Calculated properties

the reaction HCOOH* → COOH* + H* on Mo(110) precovered with 2.9 (CH3)3CN per nm² (1.75 nm² cell) was studied in r2SCAN+rVV10//rev-vdW-DF2 (remark: the same calculation in rev-vdW-DF2 missed its lab check on clean surfaces' barriers; any barrier to entering the layer is left out), where its transition-state level on the energy profile, with the gas-phase reactant as zero equals -1.34 eV.
the reaction N2H4* → 2 NH2* on Ru(0001) precovered with 1.3 hfac per nm² (1.59 nm² cell, hfac: hexafluoroacetylacetonate) was studied in r2SCAN+rVV10//rev-vdW-DF2 (remark: the same calculation in rev-vdW-DF2 missed its lab check on clean surfaces' barriers; any barrier to entering the layer is left out), where its transition-state level on the energy profile, with the gas-phase reactant as zero equals -1.94 eV.